{"compound": "BeGe2P2", "space_group": "P-4", "method": "r²SCAN+rVV10", "net spin moment [Bohr magnetons per atom]": 0.00}
{"compound": "Fe3AgAl2B3", "space_group": "Cmcm", "method": "GGA-PBEsol", "ρ [g/cm^3]": 6.63, "energy relative to the most stable decomposition products [meV per atom]": 12, "Fermi-level density of states [per eV per atom]": 0.47}